HSE06 gives Zn_Hf defect near the interface between amorphous HfO$_{2}$ and the amorphous InGaZn$_{4}$O$_{7}$ beneath it (layer: amorphous HfO$_{2}$, distance from interface 2: 1.9 Å, bonded atoms: 8 O) (remark: one site in one model; includes a wider rearrangement of the stack; involves a charge at which the stack's own anions bond to each other; not converged with the cell's size; this method missed its lab check) an ε(0/-2) − E$_{VBM}$, a-InGaZn$_{4}$O$_{7}$ of 1.90 eV, an E$_{C}$ − E$_{t}$ (0/-2, a-InGaZn$_{4}$O$_{7}$) of 0.57 eV, an ε(0/-2) − E$_{VBM}$, a-HfO$_{2}$ of 1.86 eV and an E$_{C}$ − E$_{t}$ (0/-2, a-HfO$_{2}$) of 3.69 eV.